Simulation summary

DFT (r2SCAN) predicts that a defect of charge +2 consisting of holes self-trapped as a peroxide in amorphous InGaZnO₄ obtained by cooling at 270 kelvin per picosecond (charge +2, as a peroxide ion, with O bonded to Ga at 1.95 Å, Ga at 2.33 Å, In at 2.51 Å, and O bonded to Zn at 1.95 Å, Zn at 2.04 Å) (remark: a learned potential made the glass; the holes would rather be in the valence band) has a O-O bond length of 1.498 Å, a highest harmonic wavenumber of the defect's atoms, with the host held of 851 cm-1 and a mean Bader charge of that O of -0.71 e.